Computed values

VS (Pnma), -1% biaxial strain in the (001) plane by CHGNet 0.3.0 (machine-learned potential) => energy difference ΔE with respect to the unstrained lattice 1.928 meV/atom, ⟨σ∥⟩ (tension positive) -2.379 GPa
orthorhombic beryllium carbide (Be2C3) (Pnnm), +3.6% axial strain along [010] at fixed cross-section by PBEsol => energy difference ΔE with respect to the unstrained lattice 7.631 meV/atom, uniaxial stress (+ tensile, − compressive) 8.106 GPa